First-principles data

[PBEsol on HSE06 geometries] magnesium oxide, Cr on the Mg site, charge +1, spin 3/2, about Oh symmetry, nucleus: Mg with 6 O at 2.08 to 2.12 Å, 2.99 Å from the atom with the most spin, mean of 12 alike (remark: the isotropic part lacks core polarization): A_iso(²⁵Mg) = -0.54 MHz, axial component b of the ²⁵Mg hyperfine tensor (A∥ = A_iso + 2b) = -0.18 MHz